Calculated properties

FeSi-type CoSi
functional: GFN1-xTB (tight binding)
V/N: 11.5 Å³ per atom

monoclinic CBr₄ (C2/c), at 2 GPa
functional: DD-RSH-CAM
calculated bandgap energy: 4.85 eV

Al₃Ga₃S₆TeSe₂ (Cm), +3% biaxial strain in the (001) plane, other dimensions held
functional: HSE06 hybrid DFT
CBM effective mass: 0.28 m_0

SnPt2S3Se3 (P3m1)
functional: r2SCAN+D3(BJ)
formation energy from the elements: -0.45 eV per atom

Cs2AgSiBr5Cl (I4mm)
functional: PET-OMAD-S (machine-learned potential)
remark: without LO-TO splitting
ω_max(Γ): 248 cm^-1

SrCaFeGeO₆ (F-43m)
functional: PBEsol+DMFT
maximum dynamically screened moment of a d shell in the paramagnetic state: 3.812 μ_B
instantaneous d-shell moment (maximum over sites): 3.965 μ_B

Ag₂Ge₄O₉ (Pca2₁)
functional: HSE06 hybrid DFT
V/N: 12.6 Å³ per atom

ZrCu4Ga (F-43m)
functional: SCAN
remark: doubtful: it includes the strain energy of another functional's geometry
formation energy from the elements: -0.18 eV per atom

TaRu (P4/mmm)
functional: r2SCAN+SOC
near-Fermi-level density of states (DOS, window half-width ≈ 0.2 eV): 0.922 states/eV per atom

Li₂SnGeS₄ (Cm), -1.5% biaxial strain in the (100) plane
functional: SCAN+rVV10
remark: doubtful
orientationally averaged effective hole mass (harmonic average): 0.619 m_0

UPt (Cmcm), +2.4% biaxial strain in the (001) plane
functional: DFT (PBEsol)
remark: doubtful: a label or description may not fit the structure that was computed
lowest zone-centre optic mode frequency (negative when imaginary): 62.14 cm^-1

C₆H₁₈Br₂N₂Pd (C2/m)
functional: HSE06 hybrid DFT
calculated bandgap energy: 3.50 eV